DFT results

[r²SCAN shifted to the HSE06 gap] Cu1 F6 K1 Sr1 in #149: absorption threshold for vertical transitions at α = 1 μm⁻¹ = 4.29 eV, calculated onset energy in excess of the band gap Eg = 0.02 eV, absorption threshold for vertical transitions at α = 10 μm⁻¹ = 4.29 eV, direct absorption coefficient at 589 nm = 0.00 per μm, ideal PCE at 0.5 μm absorber thickness (direct transitions only) = 0.0 %
[r²SCAN shifted to the HSE06 gap] NaWO2(PO4) in P21/c: absorption threshold for vertical transitions at α = 1 μm⁻¹ = 5.26 eV, calculated onset energy in excess of the band gap Eg = 0.14 eV, absorption threshold for vertical transitions at α = 10 μm⁻¹ = 5.67 eV, direct absorption coefficient at 589 nm = 0.00 per μm, ideal PCE at 0.5 μm absorber thickness (direct transitions only) = 0.0 %
[r²SCAN+U shifted to the HSE06 gap] Co1 Cu2 O7 Sr2 Y1 in #69: absorption threshold for vertical transitions at α = 1 μm⁻¹ = 3.09 eV, calculated onset energy in excess of the band gap Eg = 0.28 eV, absorption threshold for vertical transitions at α = 10 μm⁻¹ = 3.38 eV, direct absorption coefficient at 589 nm = 0.00 per μm, ideal PCE at 0.5 μm absorber thickness (direct transitions only) = 3.8 %
[r²SCAN+U+rVV10 shifted to the HSE06 gap] TlAgCoBr4 in I-4: absorption threshold for vertical transitions at α = 1 μm⁻¹ = 3.32 eV, calculated onset energy in excess of the band gap Eg = 0.19 eV, absorption threshold for vertical transitions at α = 10 μm⁻¹ = 4.84 eV, direct absorption coefficient at 589 nm = 0.00 per μm, ideal PCE at 0.5 μm absorber thickness (direct transitions only) = 2.0 %
[r²SCAN shifted to the HSE06 gap] BiCmV₂O₈ in #119: absorption threshold for vertical transitions at α = 1 μm⁻¹ = 4.65 eV, calculated onset energy in excess of the band gap Eg = 0.49 eV, absorption threshold for vertical transitions at α = 10 μm⁻¹ = 4.73 eV, direct absorption coefficient at 589 nm = 0.00 per μm, ideal PCE at 0.5 μm absorber thickness (direct transitions only) = 0.0 %
[r²SCAN shifted to the HSE06 gap] HoAcO3 in Pnma (remark: 4f levels left out): absorption threshold for vertical transitions at α = 1 μm⁻¹ = 5.99 eV, calculated onset energy in excess of the band gap Eg = 0.17 eV, absorption threshold for vertical transitions at α = 10 μm⁻¹ = 6.60 eV, direct absorption coefficient at 589 nm = 0.00 per μm, ideal PCE at 0.5 μm absorber thickness (direct transitions only) = 0.0 %
[r²SCAN shifted to the HSE06 gap] H5 K1 O9 S2 in #14: absorption threshold for vertical transitions at α = 1 μm⁻¹ = 8.87 eV, calculated onset energy in excess of the band gap Eg = 1.33 eV, absorption threshold for vertical transitions at α = 10 μm⁻¹ = 9.75 eV, direct absorption coefficient at 589 nm = 0.00 per μm, ideal PCE at 0.5 μm absorber thickness (direct transitions only) = 0.0 %
[r²SCAN+rVV10 shifted to the HSE06 gap] C13H16O3 in P21: absorption threshold for vertical transitions at α = 1 μm⁻¹ = 4.88 eV, calculated onset energy in excess of the band gap Eg = 0.01 eV, absorption threshold for vertical transitions at α = 10 μm⁻¹ = 5.82 eV, direct absorption coefficient at 589 nm = 0.00 per μm, ideal PCE at 0.5 μm absorber thickness (direct transitions only) = 0.0 %
[r²SCAN shifted to the HSE06 gap] Ba2 Br1 O3 Y1 in #129: absorption threshold for vertical transitions at α = 1 μm⁻¹ = 5.59 eV, calculated onset energy in excess of the band gap Eg = 0.63 eV, absorption threshold for vertical transitions at α = 10 μm⁻¹ = 6.18 eV, direct absorption coefficient at 589 nm = 0.00 per μm, ideal PCE at 0.5 μm absorber thickness (direct transitions only) = 0.0 %
[r²SCAN+rVV10 shifted to the HSE06 gap] C₂₀H₁₆Cl₄ in #2: absorption threshold for vertical transitions at α = 1 μm⁻¹ = 4.75 eV, calculated onset energy in excess of the band gap Eg = 0.03 eV, absorption threshold for vertical transitions at α = 10 μm⁻¹ = 4.81 eV, direct absorption coefficient at 589 nm = 0.00 per μm, ideal PCE at 0.5 μm absorber thickness (direct transitions only) = 0.0 %
[r²SCAN shifted to the HSE06 gap+SOC] Bi1 Li1 O8 W2 in #13: absorption threshold for vertical transitions at α = 1 μm⁻¹ = 3.15 eV, calculated onset energy in excess of the band gap Eg = 0.18 eV, absorption threshold for vertical transitions at α = 10 μm⁻¹ = 3.74 eV, direct absorption coefficient at 589 nm = 0.00 per μm, ideal PCE at 0.5 μm absorber thickness (direct transitions only) = 2.8 %
[r²SCAN+rVV10 shifted to the HSE06 gap] Br2 I4 Pa1 Rb2 in #12: absorption threshold for vertical transitions at α = 1 μm⁻¹ = 4.25 eV, calculated onset energy in excess of the band gap Eg = 0.98 eV, absorption threshold for vertical transitions at α = 10 μm⁻¹ = 5.39 eV, direct absorption coefficient at 589 nm = 0.00 per μm, ideal PCE at 0.5 μm absorber thickness (direct transitions only) = 0.0 %
[r²SCAN+rVV10 shifted to the HSE06 gap] Ba1 I6 Sr2 in #12: absorption threshold for vertical transitions at α = 1 μm⁻¹ = 4.94 eV, calculated onset energy in excess of the band gap Eg = 0.50 eV, absorption threshold for vertical transitions at α = 10 μm⁻¹ = 5.29 eV, direct absorption coefficient at 589 nm = 0.00 per μm, ideal PCE at 0.5 μm absorber thickness (direct transitions only) = 0.0 %
[r²SCAN+rVV10 shifted to the HSE06 gap] FrNaHgSe2 in Cmme: absorption threshold for vertical transitions at α = 1 μm⁻¹ = 3.13 eV, calculated onset energy in excess of the band gap Eg = 0.35 eV, absorption threshold for vertical transitions at α = 10 μm⁻¹ = 3.57 eV, direct absorption coefficient at 589 nm = 0.00 per μm, ideal PCE at 0.5 μm absorber thickness (direct transitions only) = 3.2 %
[r²SCAN shifted to the HSE06 gap] Bi1 O2 Se1 Y1 in #11: absorption threshold for vertical transitions at α = 1 μm⁻¹ = 3.41 eV, calculated onset energy in excess of the band gap Eg = 0.54 eV, absorption threshold for vertical transitions at α = 10 μm⁻¹ = 3.63 eV, direct absorption coefficient at 589 nm = 0.00 per μm, ideal PCE at 0.5 μm absorber thickness (direct transitions only) = 1.5 %
[r²SCAN+U shifted to the HSE06 gap] K2UO2(C2O4)(SO4)·3H2O in P-1: absorption threshold for vertical transitions at α = 1 μm⁻¹ = 4.10 eV, calculated onset energy in excess of the band gap Eg = 0.35 eV, absorption threshold for vertical transitions at α = 10 μm⁻¹ = 4.17 eV, direct absorption coefficient at 589 nm = 0.00 per μm, ideal PCE at 0.5 μm absorber thickness (direct transitions only) = 0.1 %
[r²SCAN+rVV10 shifted to the HSE06 gap] MgPbAt4 in C2/m: absorption threshold for vertical transitions at α = 1 μm⁻¹ = 2.91 eV, calculated onset energy in excess of the band gap Eg = 0.34 eV, absorption threshold for vertical transitions at α = 10 μm⁻¹ = 3.30 eV, direct absorption coefficient at 589 nm = 0.00 per μm, ideal PCE at 0.5 μm absorber thickness (direct transitions only) = 4.9 %
[r²SCAN shifted to the HSE06 gap] F2 Na5 P1 S4 in #38: absorption threshold for vertical transitions at α = 1 μm⁻¹ = 4.04 eV, calculated onset energy in excess of the band gap Eg = 0.35 eV, absorption threshold for vertical transitions at α = 10 μm⁻¹ = 5.11 eV, direct absorption coefficient at 589 nm = 0.00 per μm, ideal PCE at 0.5 μm absorber thickness (direct transitions only) = 0.1 %
[r²SCAN shifted to the HSE06 gap] Ba1 O6 Sb1 Ta1 in #163: absorption threshold for vertical transitions at α = 1 μm⁻¹ = 5.16 eV, calculated onset energy in excess of the band gap Eg = 0.54 eV, absorption threshold for vertical transitions at α = 10 μm⁻¹ = 5.68 eV, direct absorption coefficient at 589 nm = 0.00 per μm, ideal PCE at 0.5 μm absorber thickness (direct transitions only) = 0.0 %
[r²SCAN+U+rVV10 shifted to the HSE06 gap] Br5 Mn1 Sn1 Tl1 in #15: absorption threshold for vertical transitions at α = 1 μm⁻¹ = 3.44 eV, calculated onset energy in excess of the band gap Eg = 0.15 eV, absorption threshold for vertical transitions at α = 10 μm⁻¹ = 3.68 eV, direct absorption coefficient at 589 nm = 0.00 per μm, ideal PCE at 0.5 μm absorber thickness (direct transitions only) = 1.4 %
[r²SCAN shifted to the HSE06 gap] Ce1 K2 O12 Te3 in #166: absorption threshold for vertical transitions at α = 1 μm⁻¹ = 3.76 eV, calculated onset energy in excess of the band gap Eg = 0.31 eV, absorption threshold for vertical transitions at α = 10 μm⁻¹ = 4.38 eV, direct absorption coefficient at 589 nm = 0.00 per μm, ideal PCE at 0.5 μm absorber thickness (direct transitions only) = 0.6 %
[r²SCAN shifted to the HSE06 gap] BaHf(BO3)2 in R-3: absorption threshold for vertical transitions at α = 1 μm⁻¹ = 7.16 eV, calculated onset energy in excess of the band gap Eg = 0.54 eV, absorption threshold for vertical transitions at α = 10 μm⁻¹ = 7.36 eV, direct absorption coefficient at 589 nm = 0.00 per μm, ideal PCE at 0.5 μm absorber thickness (direct transitions only) = 0.0 %
[r²SCAN+U shifted to the HSE06 gap] Ba1 Mn1 O8 S2 in #150: absorption threshold for vertical transitions at α = 1 μm⁻¹ = 7.50 eV, calculated onset energy in excess of the band gap Eg = 1.09 eV, absorption threshold for vertical transitions at α = 10 μm⁻¹ = 7.88 eV, direct absorption coefficient at 589 nm = 0.00 per μm, ideal PCE at 0.5 μm absorber thickness (direct transitions only) = 0.0 %
[r²SCAN+rVV10 shifted to the HSE06 gap] Cl8 Cs3 Na1 Rb4 in #166: absorption threshold for vertical transitions at α = 1 μm⁻¹ = 6.09 eV, calculated onset energy in excess of the band gap Eg = 0.03 eV, absorption threshold for vertical transitions at α = 10 μm⁻¹ = 6.89 eV, direct absorption coefficient at 589 nm = 0.00 per μm, ideal PCE at 0.5 μm absorber thickness (direct transitions only) = 0.0 %